DFT results

r2SCAN on HSE06 geometries gives a defect pair of an yttrium-for-zirconium substitution and a vacancy on the oxygen sublattice in monoclinic ZrO$_{2}$ in P2$_{1}$/c (charge 0, spin 1/2, on the O site with 3 Zr at a mean 2.09 Å, about C1 symmetry, nucleus: O with 4 Zr at 2.09 to 2.27 Å, 4.99 Å from the atom with the most spin) a quadrupolar coupling constant χ of oxygen-17 of -0.72 MHz and a ∫(ρ↑ − ρ↓) dV over the atom's Voronoi cell of 0.010 electrons. r2SCAN on HSE06 geometries gives Mg on Al's site next to Si on Al's site in alpha-Al2O3 in R-3c (charge -1, spin 1/2, about C1 symmetry, nucleus: O with 1 Si at 1.74 Å and 3 Al at 1.87 to 2.12 Å, 1.74 Å from the atom with the most spin) (remark: this charge is never the stable one) a quadrupolar coupling constant χ of oxygen-17 of -3.05 MHz and a ∫(ρ↑ − ρ↓) dV over the atom's Voronoi cell of 0.053 electrons. r2SCAN on HSE06 geometries predicts that a defect pair of a lanthanum-for-hafnium substitution and a tantalum-for-hafnium substitution in monoclinic HfO$_{2}$ in P2$_{1}$/c (charge -1, spin 1/2, about C1 symmetry, nucleus: O with 1 Hf at 2.01 Å, 1 Ta at 2.02 Å and 1 La at 2.40 Å, 2.02 Å from the atom with the most spin) has a quadrupolar coupling constant χ of oxygen-17 of -2.00 MHz and a ∫(ρ↑ − ρ↓) dV over the atom's Voronoi cell of 0.038 electrons.